Within transition-state theory on HSE06-D3(BJ)//r²SCAN+rVV10, the reaction O-H* + HfCp(NMe2)3 → O-Hf(C5H5)(NMe2)2* + HNMe2 (HfCp(NMe2)3 = (cyclopentadienyl)tris(dimethylamido)hafnium) at a full inhibitor layer of benzenethiol (bound by PhSH + OH* → C6H5S* + H2O; 4.2 per nm²), less one molecule per cell, on a-HfO<sub>2</sub> (6.7 OH/nm²) (1.19 nm² cell, gas at 10 Pa) (remark: not checked against measurements; a surface atom is drawn up, over an unknown barrier; from a constrained structure, not a true saddle; one patch of a glass that a learned potential made; the true top may be higher; with estimated vibrations) is found to have an E<sub>a</sub>(from adsorbed state, 250 °C) in the Arrhenius rate law of 0.92 eV, a log10 of the surface reaction rate constant relative to the adsorbed state, k in s⁻¹, T = 250 °C of -0.7, a lg(k<sub>rev</sub>/s⁻¹), T = 250 °C of 6.8 and a log10 of the reaction probability per surface collision at 250 °C of -11.7.
Within LAK on r²SCAN geometries, an O atom (bonded to 1 Ga and 2 Zn; 3.00 Å from the defect) at an O vacancy (charge 0; the missing O was bonded to 2 Ga and 2 Zn; nearest metals Ga at 1.4 Å, Ga at 1.6 Å, Zn at 2.1 Å, Zn at 2.5 Å and Zn at 3.3 Å) in amorphous In-Ga-Zn oxide (In:Ga:Zn = 1:3:6) (remark: such values missed their lab check; a learned potential made the glass) is found to have a C_Q(¹⁷O) of 4.18 MHz.